Calculated properties

PET-OMAD-S (machine-learned potential) gives ScInS2 [#194] ((10-10)-plane biaxial strain: +1%) a volume per atom of 21.7 A^3/atom.

DFT-PBEsol predicts that Ta4Os2NiPdSn4 [#82] ((001)-plane biaxial strain: +3%) has a volume per atom of 19.8 A^3/atom.

CHGNet 0.3.0 (machine-learned potential) gives ZnInPO [#26] (-2.25% uniaxial strain parallel to [100]) (remark: doubtful: it relaxed to a cell whose proportions differ from the given one's by over 8%) a volume per atom of 18.5 A^3/atom.

DFT (LDA) predicts that tetradymite-type Bi2SeTe2 has a volume per atom of 30.9 A^3/atom.

HSE06+D3(BJ) predicts that C16H15 [#2] (P = 1 GPa) (remark: doubtful: the cell isn't fully relaxed) has a volume per atom of 8.0 A^3/atom.

SG4 gives Pt5PbP [P4/mmm] a volume per atom of 16.1 A^3/atom.

DFT (LDA) predicts that Sc2OsNi [#123] has a volume per atom of 15.3 A^3/atom.

DFT-r2SCAN predicts that PdAu2In2 [#164] has a volume per atom of 20.6 A^3/atom.

PET-OMat-S (machine-learned potential) gives NbV2W9 [#71] a volume per atom of 15.9 A^3/atom.

DFT-PBEsol gives LiScSe2 [#156] a volume per atom of 21.9 A^3/atom.

PET-OMat-S (machine-learned potential) gives Rb2GeBr2I2 [#139] ((001)-plane biaxial strain: -1%) a volume per atom of 40.9 A^3/atom.

PBEsol+D3 gives GeCl2Br2 [C2/c] (at 4.5 GPa) a volume per atom of 23.5 A^3/atom.